Calculated properties

* NaInP2S6 (Fdd2): r²SCAN+rVV10 electron mass (along c) 0.48 m_e, electron mass (along a) 2.3 m_e, electron mass (along b) 4.8 m_e
* Na3ErTm2S6 (C2/m): r2SCAN meta-GGA electron mass (along a) 0.48 m_e, electron mass (along b) 0.48 m_e, electron mass (normal to the ab plane) 0.73 m_e
* rhodium sesquioxide(II): r2SCAN meta-GGA electron mass (along a) 0.83 m_e, electron mass (along c) 2.0 m_e, electron mass (along b) 2.4 m_e
* C10H8ClNO (P-1): r²SCAN+rVV10 electron mass (at 11° from [101]) 4.2 m_e, electron mass (at 25° from [1−1−1]) 9.1 m_e, electron mass (at 15° from [11−1]) 18 m_e